Calculated properties

- GaBaF5 in P212121: r²SCAN highest phonon frequency 595 cm-1, highest longitudinal phonon frequency at gamma 595 cm-1, mean phonon frequency 261 cm-1, Debye temperature of the mean phonon frequency 500 K, widest phonon gap 29 cm-1, zero point energy 48.5 meV/atom
- cubic antiperovskite Na3OCl, electrons: r2SCAN with spin–orbit coupling Seebeck coefficient at 600 K (doping 1e+18 per cm³) -461 μV/K, Seebeck coefficient at 600 K (doping 1e+19 per cm³) -267 μV/K, Seebeck coefficient at 600 K (doping 1e+20 per cm³) -102 μV/K
- Rb3Rh2Br9 in P63/mmc: r2SCAN+rVV10 calculated least direct gap 1.39 eV
- GaCdAgTe3 in Cm: r2SCAN with spin–orbit coupling (remark: The undoped crystal's own electrons and holes change the coefficient by 10 μV/K or more up to 10¹⁹ per cm³ at 600 K and up to 10¹⁹ at 900 K, and the second set's often at heavier doping and lower temperature too. Those values, of which some even have their sign reversed, hang on the gap, and on giving electrons and holes the same relaxation time. r2SCAN usually makes a gap too narrow. HSE06 gives these bands a gap of 0.61 eV) undoped Seebeck coefficient (best conducting, 300 K) -68 μV/K, undoped Seebeck coefficient (best conducting, 600 K) -43 μV/K, undoped Seebeck coefficient (best conducting, 900 K) -58 μV/K, undoped Seebeck coefficient (second, 300 K) -311 μV/K, undoped Seebeck coefficient (second, 600 K) -173 μV/K, undoped Seebeck coefficient (second, 900 K) -120 μV/K
- RhSb in Pnma: r²SCAN highest mode slope 2.5 cm-1/GPa, highest mode Gruneisen parameter 1.70, least Gruneisen parameter of modes from 50 cm-1 0.9, bulk modulus 145 GPa
- CrTbTeO6 in P-31c: r2SCAN+U mean on site force constant (Tb) 181 N/m, mean on site force constant (Cr) 401 N/m, mean on site force constant (Te) 753 N/m, mean on site force constant (O) 238 N/m
- Li2B6O9F2 in Cc, holes: HSE06 with spin–orbit coupling (remark: The holes are so heavy that they may hop rather than move in bands, which the calculation assumes) highest power factor over relaxation time (300 K) 6.4 ×10¹⁰ W/(m K² s), highest power factor over relaxation time (600 K) 6.5 ×10¹⁰ W/(m K² s), highest power factor over relaxation time (900 K) 6.2 ×10¹⁰ W/(m K² s)
- RbVO6S in P212121: r²SCAN (remark: signs depend on the cell's orientation) electrons' part of the Pockels coefficient (r63) 0.24 pm/V, electrons' part of the Pockels coefficient (r41) 0.28 pm/V, electrons' part of the Pockels coefficient (r52) 0.23 pm/V